Computed values

We ran HISS on O at an interstitial site near the interface between the MoS₂ monolayer and its amorphous HfO₂ overlayer (inside the amorphous HfO₂ film, 3.7 Å off interface 2, +1 state bonded to 1 hafnium and 1 oxygen, -2 state bonded to 3 hafnium) (remark: one site in one model; the defect moves or rebonds away from this site; its depth differs with its charge; the same calculation in HSE06 missed its lab check) and found that its CTL (0/-2) referenced to the VBM of single-layer MoS₂ is 1.40 eV.